DFT results

Compound; Symmetry; Method; Elastic stiffness coefficient c44 [GPa]; Poisson's ratio νH in the Hill approximation; Polycrystalline longitudinal elastic wave velocity vl [km s⁻¹]; Isotropic aggregate VS [km s⁻¹]; Debye temperature from elastic constants [K]
Ce2S2Te; P-3m1; PET-OMat-S (machine-learned potential); 27.01; 0.309; 3.778; 1.987; 213.7